{"compound": "hydroxylated (010) surface of β-Ga2O3 with OH densities of 5.8 nm⁻² (terminal) and 5.8 nm⁻² (bridging)", "system": "surface O atom (bonded to 2 Ga, and to Ga of the adsorbate; 2.1 Å below the adsorbate-free surface's top heavy atom) beside the adsorbed product of the step O-GaMe2* → O-Ga(CH2)* + CH4 (earlier: GaMe3 binds at O-H and loses Me as CH4), coverage 0.73 per nm²", "method": "r2SCAN+rVV10", "remark": "the product may have lower forms", "O-Ga bond length (min) [angstrom]": 1.80, "maximum bond distance r_max(O–Ga) [angstrom]": 1.89, "length of the O-Ga bond to the adsorbed species [angstrom]": 1.83}